DFT results

formula & space group & theory & cohesive energy by the RPA [eV per atom] \\
\hline
magnesium tin phosphide (MgSnP$_{2}$) & I-42d & the RPA on formation and cohesion (on r²SCAN's orbitals) & 3.29 \\